First-principles data

Pt(111)/w-Al$_{0.67}$Sc$_{0.33}$N(0001)/Pt(111) capacitor in short circuit, 8 cation planes thick, ordered alloy with zigzag chains of the rarer cation, fcc Pt strained to fit the film, abrupt single-domain model, polarized from bottom to top, with one added N atom in the layer of cation plane 2 from the bottom, one per 55 Å², neutral cell, planes counted from the interface that the polarization points away from by r²SCAN+rVV10 (remark: not checked against measurements) -> Fermi-level density of states of cation layer 1 0.045 per eV per cation, Fermi-level density of states of cation layer 2 0.035 per eV per cation, Fermi-level density of states of cation layer 3 0.016 per eV per cation, Fermi-level density of states of cation layer 4 0.0013 per eV per cation, Fermi-level density of states of cation layer 5 0.00078 per eV per cation, Fermi-level density of states of cation layer 6 0.00090 per eV per cation
short-circuited Ir(110)/HfO$_2$(001)/Ir(110) capacitor with a monoclinic (P21/c) film, 8 cation planes thick, clamped to the polar phase's lattice, twofold axis a along the polar phase's long axis, fcc Ir strained to fit the film, abrupt single-domain model, planes counted from an interface, mean of both sides by r²SCAN+rVV10 (remark: not checked against measurements) -> Fermi-level density of states of cation layer 1 0.066 per eV per cation, Fermi-level density of states of cation layer 2 0.0041 per eV per cation, Fermi-level density of states of cation layer 3 0.00024 per eV per cation, Fermi-level density of states of cation layer 4 1.6e-05 per eV per cation
ferroelectric t-BaTiO$_3$(001) (P4mm) between (001)-oriented platinum plates with no voltage across them, 17 cation planes thick, terminated by BaO, fcc platinum strained to the film, atomically sharp single-domain model, Sr in place of all outermost cations at the top interface, polarized away from the top interface, planes counted from the interface the polarization leaves by r²SCAN+rVV10 (remark: not checked against measurements) -> Fermi-level density of states of cation layer 1 0.013 per eV per cation, Fermi-level density of states of cation layer 2 0.028 per eV per cation, Fermi-level density of states of cation layer 3 0.00034 per eV per cation, Fermi-level density of states of cation layer 4 0.0018 per eV per cation, Fermi-level density of states of cation layer 5 1.6e-05 per eV per cation, Fermi-level density of states of cation layer 6 0.00013 per eV per cation